crystal, symmetry, system, method, result
MgCdGa4O8, F-43m, "+2% biaxial strain in the (001) plane, other dimensions held", GFN1-xTB (tight binding), energy difference ΔE with respect to the unstrained lattice 5.401 meV atom⁻¹; average in-plane stress (tensile positive) 3.558 GPa
In₂GaNAs₂, Imm2, "biaxial ε∥ = +0.8%, (010) plane", PET-OMat-S (machine-learned potential), energy difference ΔE with respect to the unstrained lattice 1.019 meV atom⁻¹; average in-plane stress (tensile positive) 0.914 GPa
beta-K2SO4-type barium orthosilicate, -, "biaxial ε∥ = -0.75%, (010) plane", PET-OMAD-S (machine-learned potential), energy difference ΔE with respect to the unstrained lattice 0.810 meV atom⁻¹; average in-plane stress (tensile positive) -1.124 GPa
Fe2CoNi, P4/mmm, "+1% uniaxial strain along [001], other dimensions held", PET-OMat-S (machine-learned potential), energy difference ΔE with respect to the unstrained lattice 0.788 meV atom⁻¹; applied uniaxial stress (σ > 0 for tension) 2.204 GPa
BaH2, Pnma, +1.2% uniaxial strain along [100], DFT-PBEsol, energy difference ΔE with respect to the unstrained lattice 0.183 meV atom⁻¹; applied uniaxial stress (σ > 0 for tension) 0.399 GPa
K2NaAlF6, Fm-3m, "+3% biaxial strain in the (110) plane, other dimensions held", PET-OMat-S (machine-learned potential), energy difference ΔE with respect to the unstrained lattice 7.600 meV atom⁻¹; average in-plane stress (tensile positive) 2.645 GPa
Bi₆TeSe₅, P3m1, "biaxial ε∥ = +2%, (0001) plane", PET-OMat-S+D3(BJ) (machine-learned potential), energy difference ΔE with respect to the unstrained lattice 3.110 meV atom⁻¹; average in-plane stress (tensile positive) 0.861 GPa
Pb2SnS2Se, Imm2, -3% biaxial strain in the (001) plane, MACE-MPA-0 (machine-learned potential), energy difference ΔE with respect to the unstrained lattice 12.80 meV atom⁻¹; average in-plane stress (tensile positive) -2.505 GPa